DFT results

With BEEF-vdW, we obtain for a neutral Cd-on-Sn antisite in PbCdSn2Se4 in Pmmm (32-atom cell, from the pure elements) (remark: doubtful: it includes the strain energy of another functional's geometry) an E_form of -0.17 eV.

With GGA-PBEsol, we obtain for a neutral Cu vacancy (site 2 of 3) in CaAg2Cu9 in C2/m (36-atom cell, from the pure elements) an E_form of 0.74 eV.

With r²SCAN+D3(BJ), we obtain for a sheet of V2CrS6 in C2/m (2 layers) (remark: doubtful: the cells may differ in a second way, such as a distortion that only some of them made, so their differences needn't come from the stated change) a cleaving energy of 0.38 J/m².

With PET-OMat-S (machine-learned potential), we obtain for Pb₅Sn₂S₇ in P1̄ an enthalpy of formation of -0.51 eV/atom.

With r²SCAN+SOC, we obtain for Ru₄Rh in P3̄m1 an electronic DOS in a window of about ±0.4 eV centered on the Fermi energy of 0.899 states/eV per atom.

Calculations on Bi substituting for Zn in ordered Zn₂Sn₀.₅Ge₀.₅O₄ in I4̄m2 (1 out of 8) with HSE (remark: doubtful: it includes the strain energy of another functional's geometry) yield a substitutional energy of 3.56 eV.

With SOGGA, we obtain for MnFe₈ in I4/mmm a magnetic moment per atom of 1.97 Bohr magnetons per atom.

Calculations on a neutral S vacancy (next to 1 Cd and 3 Zn) in Cd2Zn4S3Te3 in P3m1 (48-atom cell) with r²SCAN yield an average outward movement of the atoms coordinating the defect site of -0.106 angstrom and a largest displacement magnitude among host-lattice atoms of 1.125 angstrom.

With r²SCAN+D3(BJ), we obtain for a sheet of Mo2S2SeTe in C2/m (3 layers) a hole effective mass (harmonic mean over directions) of 1.002 m0.

With PET-OMAD-S (machine-learned potential), we obtain for the (001) surface of NbPt₂Pd₆ in C2/m (11.8 Å thin film) a surface energy per unit area of 1.70 J/m².

With HSE, we obtain for ordered Cd₀.₈Hg₀.₂Se₀.₂Te₀.₈ in I4̄ a calculated widest DOS gap near the Fermi level EF of 1.166 eV and a calculated E_gap (HOMO-LUMO) of 1.166 eV.

Calculations on the neutral Sn vacancy (3-fold site) in Ca₃Pd₂Sn₃ in P1̄ (supercell of 32 atoms) with GGA-PBEsol yield an electronic DOS in a window of about ±0.4 eV centered on the Fermi energy of 0.431 states/eV per atom.